First-principles data

formula	space group	system	experiment	functional	remark	average electron effective mass [m_e]
Al2BAs3	P3m1, no. 156	-	-	LDA	doubtful: the gap is so narrow that the bands may be inverted	0.10
zirconia (ZrO2)	C2/m, no. 12	on the lattice of TiO2	-	PBEsol	doubtful: a control may not isolate what it is meant to, or may not be quite as described	1.64
GaAlSe3	Cm, no. 8	-	-	LDA	-	0.18
Cs2CuSbF6	P4/mmm, no. 123	-	-	PBE+U	-	0.45
YSc2In2N5	Immm, no. 71	+1.6% biaxial strain in the (001) plane	-	PBE	-	0.15
CoCl2	P-3m1	-	-	r²SCAN+rVV10	doubtful	5.36
bismuth selenoiodide (BiSeI)	Pnma, no. 62	-	-	PBEsol+D3	-	0.24
gallium phosphide (GaP)	R-3m, no. 166	-0.8% biaxial strain in the (10-10) plane	unstrained GaP (zincblende, F-43m): electron mass = 0.35 m_e	LDA	doubtful	0.26
lanthanum lutetium oxide (LaLuO3)	R-3c, no. 167	-	-	PBEsol	-	0.60
Sn2S3Se	Imm2, no. 44	+1.2% uniaxial strain along [100]	-	vdW-DF	-	0.42
rosiaite-type lead metaantimonate	-	+2.4% biaxial strain in the (10-10) plane	-	r2SCAN	-	0.40
In2GaAl3N6	Cm, no. 8	+3% shear strain between [100] and [010]	-	PBE+D3	-	0.21
Hf2ZrS6	P-3m1, no. 164	+1.5% shear strain between [11-20] and [1-100]	-	PBE+D3(BJ)	doubtful	0.57
Y2ScAlO6	P4/mmm, no. 123	on the lattice of Bi2ScAlO6	-	PBEsol	-	0.50
Y9Sc2InN12	C2/m, no. 12	+2% uniaxial strain along [001]	-	PBE	doubtful	0.25
Sb2O5	P21/c	-	-	r2SCAN	doubtful	0.25